First-principles data

Q: What does transition-state theory on rev-vdW-DF2//r2SCAN+rVV10 (no better than guessing on published processes) give for the initial uptake of bis(ethylcyclopentadienyl)ruthenium after the inhibitor butylphosphonic acid (100 Pa; a full layer wherever it stays) on Cu(111) (bare) versus SiOCH, represented by methylated amorphous SiO2 with 2.8 Si–CH3 and 1.4 OH per nm² (precursor at 10 Pa) (remark: this method missed its lab check on sticking probabilities; first steps on ideal surfaces, not a film's selectivity; one patch of a glass that a learned potential made; the slab may have a lower form; this approach missed its lab check on selectivity; uptake on Cu(111) is rough)?
A: The log10 of the uptake rate on Cu(111) over that on SiOCH (150 °C) is -19.0, the log10 of the uptake rate on Cu(111) over that on SiOCH (250 °C) is -15.4 and the log10 of the uptake rate on Cu(111) over that on SiOCH (350 °C) is -12.9.